compound; symmetry; functional; remark; result
Zr3Ba/amorphous SiO2 interface; -; r²SCAN; a learned potential made the glass; "EWF 2.81 eV; work function of the separated electrode 2.23 eV"
R-3c Zr3O(11-23) on F-43m ZnTe(100); -; r²SCAN+rVV10; this method failed a lab check: work of separation; work of separation (WoS) 1.95 J m⁻²
interface of BaTi0.75Sn0.25O3 with Na0.5K0.5TaO3 (substrate: Na0.5K0.5TaO3(001)); -; a dielectric-dependent hybrid + spin-orbit coupling; this method failed a lab check: barrier for electrons; conduction band offset ΔE_c (positive if lower in the first layer) 0.280 eV
rhombohedral MgPSe3(0001) covered by hexagonal SrAg5(0001); -; r²SCAN+rVV10; this method failed a lab check: work of separation; work of separation (WoS) 0.719 J m⁻²
palmierite-type Ba3V2O8(01-12) covered by orthorhombic Ag2SO4(011), fit 2; -; r²SCAN+rVV10 with HSE06 band edges; -; "valence band offset ΔE_v (positive if lower in the substrate) 1.32 eV; conduction band offset ΔE_c (positive if lower in the substrate) -0.861 eV"
rhombohedral ScAlCO(01-12) covered by tetragonal TaP(001); -; r²SCAN+rVV10; -; "minimum interfacial distance 2.16 Å; dipole-induced potential shift at the interface 1.45 eV"
F-43m AlAs(110) on F-43m CuBr(110); -; r²SCAN+rVV10; -; "work of separation (WoS) 1.05 J m⁻²; minimum interfacial distance 2.29 Å; dipole-induced potential shift at the interface 0.230 eV"
MnNi2(010) surface; Immm; r²SCAN; -; E_vac − E_F 3.8 eV
rock-salt PbPo(100) covered by orthorhombic Si2CN4(100); -; r²SCAN+rVV10 with HSE06 band edges; -; "valence band offset ΔE_v (positive if lower in the substrate) -2.28 eV; conduction band offset ΔE_c (positive if lower in the substrate) 3.35 eV"
vertical MgI2/antimonene heterostructure of monolayers; -; r²SCAN+rVV10; -; "E_b 9.13 meV/Å^2; van der Waals gap 4.07 Å; interface dipole (ID) -0.106 eV"
C15 ScNi2(100) covered by monoclinic NbSb2(10-1); -; r²SCAN+rVV10; -; "work of separation (WoS) 2.75 J m⁻²; minimum interfacial distance 2.47 Å; contact potential across the interface 0.933 eV"
rhombohedral Sb2TeSe2(0001) covered by orthorhombic OsAs2(010); -; r²SCAN+rVV10 with HSE06 band edges; -; "valence band offset ΔE_v (positive if lower in the substrate) -0.501 eV; conduction band offset ΔE_c (positive if lower in the substrate) 0.249 eV"
cubic Si(110) covered by orthorhombic La3TaO7(001); -; r²SCAN+rVV10 with HSE06 band edges; -; "valence band offset ΔE_v (positive if lower in the substrate) -3.38 eV; conduction band offset ΔE_c (positive if lower in the substrate) 0.429 eV"
rock-salt HoAs(100) covered by trigonal Ni2In3(01-11); -; r²SCAN+rVV10; -; "work of separation (WoS) 1.09 J m⁻²; minimum interfacial distance 2.58 Å; contact potential across the interface 0.243 eV"
Ir/Ga2AsSb(001) stack; -; r²SCAN with HSE06 band edges; "this method failed a lab check: a barrier's change between two contacts on one III–V crystal; this method failed a lab check: a barrier's change between two nitrides or other such compounds on Si or Ge"; "Schottky barrier to the conduction band -0.214 eV; Schottky barrier to the valence band 0.626 eV"
vertical YOBr/GeBi2Te4 heterostructure of monolayers; -; r²SCAN+rVV10 with HSE06 band edges; this method failed a lab check: barrier for holes; valence band offset ΔE_v (positive if lower in the top layer) 2.72 eV